{"formula": "Ag2CdSSnTe3", "sg": "Cm, No. 8", "case": "uniaxial strain ε = -3% along [010]", "xc": "PET-OMat-S (machine-learned potential)", "remark": "without LO-TO splitting", "highest-frequency Γ mode without LO–TO splitting [cm-1]": 271}